With PBEsol, we obtain for hexagonal Fe₆NbSi₆ (space group P6/mmm, #191) (in the NbFe₆Ge₆ lattice) a density of electronic states g(E) within roughly 0.4 eV on either side of the Fermi level of 0.914 states/eV per atom, a spin polarisation near the Fermi level of -41.08 % and a largest on-site spin moment of 1.342 μB.